When Ta2NbC2 (C2/c) is calculated with DFT (r2SCAN), the density of states at the Fermi level is 0.33 per eV per atom. We ran DFT (r2SCAN) on Sc6Rh5Cu (Immm) and found that its density of states at the Fermi level is 0.49 per eV per atom. We ran DFT (r2SCAN) on Zn3Sn (P-1, No. 2) and found that its density of states at the Fermi level is 0.25 per eV per atom. When Ba2Pd3Ga (Cmcm, No. 63) is calculated with DFT (r2SCAN), the density of states at the Fermi level is 0.36 per eV per atom.